DFT results

Formula; Symmetry; Theory; Hole mass (harmonic mean over directions) [m_e]
rhombohedral Sb₃AsSe₃; R3m; PBE+D3(BJ); 0.742